Computed values

B2GP-PLYP-D3(BJ)//ωB97X-D3(BJ) gives e + AlHFCl → F + AlHCl+ + 2e (dissociative ionization, gas phase) (remark: not checked against measurements) a thermodynamic energy threshold E_thr at 0 K of 14.09 eV.

CCSD(T)//ωB97X-D3(BJ) predicts that the gas-phase electron-impact dissociative ionization CHBrI + e⁻ → Br⁺ + CHI + 2e⁻ (remark: not checked against measurements; a ground state's spin is unsure; spin-contaminated) has a thermodynamic energy threshold E_thr at 0 K of 14.67 eV.